Computed values

According to HSE06, Zrᵢ in baddeleyite (zirconia) (charge +3, spin 1/2, about C1 symmetry, nucleus: Zr with 7 O at 2.01 to 2.26 Å, 2.96 Å from the atom with the most spin) (remark: not checked against measurements) has a ⁹¹Zr quadrupole coupling constant C_Q of -32.6 MHz and a quadrupole asymmetry parameter of 0.15.
At the PBEsol on HSE06 geometries level, a vacancy of O next to interstitial H in HfZrO4 [Pc] (polar orthorhombic phase, Hf and Zr in alternate (001) planes, charge -2, spin 1/2, on the O site with 1 Hf and 2 Zr at a mean 2.11 Å, about C1 symmetry, nucleus: Zr with 1 H at 1.99 Å and 6 O at 2.12 to 2.48 Å, with the most spin) (remark: not checked against measurements) shows a ⁹¹Zr quadrupole coupling constant C_Q of 20.1 MHz.
At the DD-PBE0 on HSE06 geometries level, Zr on Si's site in α-quartz SiO2 [P3221] (charge -1, spin 1/2, about C2 symmetry, nucleus: Zr with 4 O at 2.00 to 2.02 Å, part of the defect and with the most spin) (remark: not checked against measurements; a lower, rearranged state exists) shows a ⁹¹Zr quadrupole coupling constant C_Q of -64.0 MHz.